Calculated properties

1. TiW in Cmmm: r2SCAN (remark: the magnetic order is undecided) largest atomic moment 0.10 μB, magnetisation 0.05 T, size of the spin polarisation at Fermi level 3 %, lead of parallel spins over the best other order 0.0 meV per magnetic atom